[r2SCAN] Ba₄AsSe₂Cl in #10, tellurium substituting for arsenic, 1 of 4 replaced: lattice parameter a = 8.093 Å, b lattice parameter = 4.727 Å, c-axis length = 8.147 Å, mean dopant-site bond length (CN = 6) = 3.430 Å, relative change in volume per atom = 0.485 %
[MS1] Al₂CoTa in #123, neutral aluminum-on-cobalt antisite defect, 32 atoms/cell: electronic density of states near the Fermi level (within about 0.4 eV) = 0.366 states/eV per atom, spin polarization near E_F = 3.92 %, net spin magnetisation per cell = 4.218 μB, largest on-site spin moment = 0.941 μB
[r2SCAN+D3(BJ)] Zr₂HfSe₂Te₄ in #1: electronic density of states near the Fermi level (within about 0.4 eV) = 0.201 states/eV per atom
[r2SCAN+SOC] CrV₃Zr₂ in #166, titanium substituting for vanadium, 1 of 12 replaced: energy of substitution = 0.27 eV